Simulation summary

- Ru(CH2CHCHCH2)(PhEt) adsorbed on Ru(10-11), PhEt: ethylbenzene: detailed balance with unit sticking on r²SCAN+rVV10//rev-vdW-DF2 (remark: the same calculation in rev-vdW-DF2 missed its lab check on binding energies) log10 of the desorption rate constant in s⁻¹ (200 °C) -43.1, log10 of the desorption rate constant in s⁻¹ (300 °C) -32.3, log10 of the desorption rate constant in s⁻¹ (400 °C) -24.8
- cyclo-C(CH2CH3)CH2CH2CH2CH_ads at the Ir(111) surface: detailed balance with unit sticking on r²SCAN+rVV10//rev-vdW-DF2 (remark: the same calculation in rev-vdW-DF2 missed its lab check on binding energies) log10 of the desorption rate constant in s⁻¹ (200 °C) -0.8, log10 of the desorption rate constant in s⁻¹ (300 °C) 2.6, log10 of the desorption rate constant in s⁻¹ (400 °C) 4.9
- AlH2(acac)(ads) on Mo(110), acac: acetylacetonate: detailed balance with unit sticking on RPBE//rev-vdW-DF2 (remark: the same calculation in rev-vdW-DF2 missed its lab check on binding energies; some starts fell apart, so it may be short-lived) log10 of the desorption rate constant in s⁻¹ (200 °C) 4.1, log10 of the desorption rate constant in s⁻¹ (300 °C) 6.8, log10 of the desorption rate constant in s⁻¹ (400 °C) 8.6
- N2 adsorbed at the (011) face of IrSi with Si termination (axis convention b < a < c): detailed balance with unit sticking on optB88-vdW//rev-vdW-DF2 (remark: the same calculation in rev-vdW-DF2 missed its lab check on binding energies) log10 of the desorption rate constant in s⁻¹ (200 °C) 11.9, log10 of the desorption rate constant in s⁻¹ (300 °C) 12.0, log10 of the desorption rate constant in s⁻¹ (400 °C) 12.0
- Al(CH3)BrCl adsorbed on Al-terminated γ-TiAl(110): detailed balance with unit sticking on rev-vdW-DF2 (remark: this method missed its lab check on binding energies) log10 of the desorption rate constant in s⁻¹ (200 °C) -0.6, log10 of the desorption rate constant in s⁻¹ (300 °C) 2.5, log10 of the desorption rate constant in s⁻¹ (400 °C) 4.6
- Ni(iPr-amd)2 adsorbed on Ni/Si-terminated NiSi(111), iPr-amd: N,N'-diisopropylacetamidinate: detailed balance with unit sticking on r²SCAN+rVV10//rev-vdW-DF2 (remark: the same calculation in rev-vdW-DF2 missed its lab check on binding energies) log10 of the desorption rate constant in s⁻¹ (200 °C) -19.1, log10 of the desorption rate constant in s⁻¹ (300 °C) -12.0, log10 of the desorption rate constant in s⁻¹ (400 °C) -7.0
- CH3F adsorbate on Al3Ta(110), Al-terminated: detailed balance with unit sticking on rev-vdW-DF2 (remark: this method missed its lab check on binding energies) log10 of the desorption rate constant in s⁻¹ (200 °C) 12.2, log10 of the desorption rate constant in s⁻¹ (300 °C) 12.5, log10 of the desorption rate constant in s⁻¹ (400 °C) 12.7
- SiBr2Cl2 adsorbed on the TiSi2 (131) facet terminated by silicon and titanium (C54 structure, a axis shortest, c axis longest): detailed balance with unit sticking on r²SCAN+rVV10//rev-vdW-DF2 (remark: the same calculation in rev-vdW-DF2 missed its lab check on binding energies; some starts fell apart, so it may be short-lived) log10 of the desorption rate constant in s⁻¹ (200 °C) 8.2, log10 of the desorption rate constant in s⁻¹ (300 °C) 9.6, log10 of the desorption rate constant in s⁻¹ (400 °C) 10.6
- CH3CHO adsorbed on Cu(111): detailed balance with unit sticking on r²SCAN+rVV10//rev-vdW-DF2 (remark: the same calculation in rev-vdW-DF2 missed its lab check on binding energies) log10 of the desorption rate constant in s⁻¹ (200 °C) 10.7, log10 of the desorption rate constant in s⁻¹ (300 °C) 11.5, log10 of the desorption rate constant in s⁻¹ (400 °C) 12.0
- Al(N(CH3)2)2(EtCp) adsorbed on Al/Ni-terminated NiAl(110): detailed balance with unit sticking on rev-vdW-DF2 (remark: this method missed its lab check on binding energies) log10 of the desorption rate constant in s⁻¹ (200 °C) -5.4, log10 of the desorption rate constant in s⁻¹ (300 °C) -0.8, log10 of the desorption rate constant in s⁻¹ (400 °C) 2.4
- CH2CCH2 on Ni-terminated δ-Ni2Si(100), axes b < a < c: detailed balance with unit sticking on optB88-vdW//rev-vdW-DF2 (remark: the same calculation in rev-vdW-DF2 missed its lab check on binding energies) log10 of the desorption rate constant in s⁻¹ (200 °C) 0.6, log10 of the desorption rate constant in s⁻¹ (300 °C) 3.5, log10 of the desorption rate constant in s⁻¹ (400 °C) 5.5
- CpH adsorbed on Si-terminated TiSi(210) (axes b < c < a): detailed balance with unit sticking on r²SCAN+rVV10//rev-vdW-DF2 (remark: the same calculation in rev-vdW-DF2 missed its lab check on binding energies) log10 of the desorption rate constant in s⁻¹ (200 °C) 7.7, log10 of the desorption rate constant in s⁻¹ (300 °C) 9.5, log10 of the desorption rate constant in s⁻¹ (400 °C) 10.6